DFT results

formula	case	theory	remark	infrared intensity (per cell, field normal to the surface) [km/mol]
amorphous SiO₂ with 4.1 OH/nm²	band of the Si-O stretch of OH bonded to Si (mixed with the bend of OH bonded to Si; the highest in wavenumber of 3 such; one mode per cell) at the reacting site after the step O-SiHCl2* + H2O → O-SiHCl(OH)* + HCl (earlier: SiHCl3 binds at O-H and loses Cl as HCl), 1.5 nm² per periodic cell	PBEsol	not checked against measurements; one small patch, and a learned potential made the glass; the product may have lower forms	11
β-Si₃N₄(0001) with 6.0 NH₂/nm² and 6.0 NH/nm²	band of the C-C stretch of CH3 bonded to C (mixed with the antisymmetric Si-N stretch of NH bonded to two Si; the higher in wavenumber of 2 such; one mode per cell) at the reacting site after the step Ru(dmbd)(CO)3 → Ru(dmbd)(CO)2* + CO (dmbd = 2,3-dimethylbutadiene), 1.5 nm² per periodic cell	rev-vdW-DF2	not checked against measurements; the product may have lower forms	1.7
amorphous InGaZnO₄ with 6.9 OH/nm²	band of the O-H stretch of hydrogen-bonded OH bonded to Ga (one mode per cell) at the reacting site after the step O-H* + Si(OEt)4 → O-Si(OEt)3* + EtOH, 1.2 nm² per periodic cell	rev-vdW-DF2	not checked against measurements; one small patch, and a learned potential made the glass; the product may have lower forms	47
otherwise H-saturated 4H-SiC(11-20) surface	band of the bend of SiH bonded to three C (6 modes per cell) beside the reacting site before the step SiH4(g) → SiH3* + H* (at two bonded surface atoms (bare Si and bare C)), 1.1 nm² per periodic cell	rev-vdW-DF2	not checked against measurements; less sure, as it couples to atoms that were held	15
bare Ir(111)	band of the bend of CH bonded to two C and Ru (mixed with the C-C stretch of CH bonded to two C and Ru; the 4th highest in wavenumber of 6 such; 2 modes per cell) at the reacting site after the step RuCp2 → Ru(C5H5)* + C5H5*, 1.0 nm² cell	r2SCAN+rVV10	not checked against measurements; the product may have lower forms	0.0
clean Ru(0001) surface	band of the umbrella of CH3 bonded to Ga (2 modes per cell) at the reacting site after the step GaMe3 → GaMe2* + Me*, 1.0 nm² per periodic cell	rev-vdW-DF2	not checked against measurements; the product may have lower forms	1.7
clean Si(001)-(2×1) surface	band of the scissor of SiH2 bonded to Cl and Ge (one mode per cell) at the reacting site after the step SiH3Cl(g) → SiH2Cl* + H* (at neighbouring atoms of two dimers in one row (bare Si and bare Ge)), 2.4 nm² per periodic cell	rev-vdW-DF2	not checked against measurements; the product may have lower forms	23
hydroxylated m-HfO₂(001) surface at a bridging OH coverage of 7.6 nm⁻²	band of the O-H stretch of hydrogen-bonded OH bonded to two Hf (one mode per cell) at the reacting site before the step O-H* + O-MoO2Cl* → (O)2MoO2* + HCl (earlier: MoO2Cl2 binds at O-H and loses Cl as HCl), 1.1 nm² per periodic cell	r2SCAN+rVV10	not checked against measurements	2.6
clean Mo(110) surface	band of the rock of CH3 bonded to three Mo (the lower in wavenumber of 2 such; one mode per cell) at the reacting site after the step OMe* → O* + CH3* (earlier: OMe is adsorbed alone), 1.1 nm² per periodic cell	PBEsol	not checked against measurements; the product may have lower forms	0.0
hydroxylated α-Al₂O₃(0001) surface with 15.3 bridging OH groups per nm²	band of the rock of CH2 bonded to C and Zn (one mode per cell) at the reacting site after the step O-SiMe3* + ZnEt2 → O-ZnEt* + SiMe3Et (earlier: SiMe3(NMe2) binds at O-H and loses NMe2 as HNMe2), 1.4 nm² per periodic cell	rev-vdW-DF2	not checked against measurements; the product may have lower forms	14
clean Cu(100) surface	band of the symmetric C-H stretch of CH3 bonded to N (2 modes per cell) at the reacting site after the step SiMe3(NMe2) → SiMe3* + NMe2*, 1.0 nm² per periodic cell	PBEsol	not checked against measurements; the product may have lower forms	0.5